With r2SCAN, we obtain for CsRu$_{2}$P$_{2}$ [I4/mmm] a bulk modulus of 58 GPa.
Calculations on palladium incorporated on the nickel sublattice (Pd$_\text{Ni}$) in PtNiCu$_{3}$ [C2] (1 of 7 replaced) with r²SCAN+rVV10 (remark: doubtful: it includes the strain energy of another functional's geometry) yield a substitution energy of -0.41 eV.